Calculated properties

trigonal CaRhO<sub>6</sub>Br (space group P312), (0001)-plane biaxial strain: +2.4% by CHGNet 0.3.0 (machine-learned potential) → mean atomic volume 13.4 Å³ per atom
trigonal HfMoNb (space group P3m1) by RPA@r2SCAN → formation energy from the elements -0.01 eV atom⁻¹
tetragonal Y<sub>2</sub>PdMn<sub>3</sub>Ga<sub>4</sub> (space group P-4m2) by AM05 (remark: doubtful: it includes the strain energy of another functional's geometry) → formation energy from the elements -0.28 eV atom⁻¹
tetragonal Ba<sub>2</sub>FePtN (space group P4/mmm), at 4 gigapascals by r2SCAN+rVV10 → net magnetic moment μ 0.00 μ_B/atom
Hg3SSe2 (space group P3m1) by Stillinger-Weber (force field) → mean atomic volume 27.1 Å³ per atom
CsTlCu2Br4 (space group I222) by HSEsol (remark: doubtful: this method may have relaxed the cell to another structure than the given one) → calculated electronic band gap 3.98 eV
orthorhombic LiMgFeO<sub>3</sub> (space group Imm2), uniaxial [001] strain of +1.5% by r2SCAN → maximum local spin moment 4.040 μ_B, E<sub>strained</sub> − E<sub>unstrained</sub> 1.313 meV/atom, uniaxial tensile stress (negative in compression) 3.487 GPa
monoclinic AgFeBr<sub>2</sub>I<sub>2</sub> (space group C2) by r2SCAN+rVV10 (remark: doubtful) → hole effective mass m<sub>h</sub>* harmonically averaged over directions 1.575 m_e
tetragonal Fe<sub>4</sub>CoPd<sub>2</sub>Ni (space group I4/mmm), (001)-plane biaxial strain: -1.2% by HSE06 → net magnetic moment μ 1.95 μ_B/atom
RhPd3 (space group Cmmm) by PBEsol+DMFT → maximum dynamically screened moment of a d shell in the paramagnetic state 0.311 μ_B, largest instantaneous d-shell moment m<sub>inst</sub> 1.312 μ_B, quasiparticle mass renormalisation 1.288
CsHgAs3O6 (space group R3) by MACE-MPA-0 (machine-learned potential) (remark: without LO-TO splitting) → highest phonon wavenumber at q = 0 (without LO–TO splitting) 744 1/cm
monoclinic Ag<sub>5</sub>S<sub>2</sub>Cl (space group C2/m) by HSE06 → calculated electronic band gap 1.87 eV
hexagonal LiTaO<sub>2</sub> (space group P6<sub>3</sub>/mmc) by MACE-MPA-0 (machine-learned potential) → mean atomic volume 9.9 Å³ per atom
monoclinic ordered PtCoGe<sub>0.5</sub>Si<sub>1.5</sub> (space group Pm) by MACE-MPA-0 (machine-learned potential) → incompressibility 177 GPa
cubic SrGeH<sub>6</sub> (space group Fm-3m) by PBEsol → incompressibility 28 GPa
LiAuAl2Se4 (space group I-42m) by PBEsol → incompressibility 53 GPa
triclinic YTiAu<sub>6</sub> (space group P1), P1-type order, 67% pairs of dissimilar atoms by PBEsol → DOS within ~0.4 eV of E<sub>F</sub> 0.511 states/eV per atom, total energy with respect to the Pmm2-ordered phase 6.223 meV/atom
CaWMnP₂ (space group I4̄m2, no. 119) by PET-OMat-S (machine-learned potential) (remark: doubtful: it relaxed to a cell whose proportions differ from the given one's by over 8%) → mean atomic volume 17.6 Å³ per atom
CaZrWO6 (space group P312) by BEEF-vdW → mean atomic volume 14.0 Å³ per atom
tetragonal YNbSe<sub>4</sub> (space group I4<sub>1</sub>/a) by HSE12s → calculated electronic band gap 1.11 eV
orthorhombic Cu<sub>2</sub>SiS<sub>2</sub>Te (space group Imm2), lattice parameters set to Cu<sub>2</sub>GeS<sub>2</sub>Te values by HSE06 → calculated electronic band gap 1.57 eV
hexagonal Zr<sub>4</sub>TlCdC<sub>2</sub> (space group P-6m2) by PET-MAD-S 1.6 (machine-learned potential) → mean atomic volume 18.5 Å³ per atom
monoclinic ordered BaMg<sub>2</sub>Si<sub>1.5</sub>Ge<sub>0.5</sub>O<sub>7</sub> (space group Pm) by r2SCAN → hole effective mass m<sub>h</sub>* harmonically averaged over directions 4.290 m_e
Mg2AsN3 (space group Cmc21) by DD-r2SCANH → calculated minimum direct band gap 5.049 eV, optical transition energy (median) 10.32 eV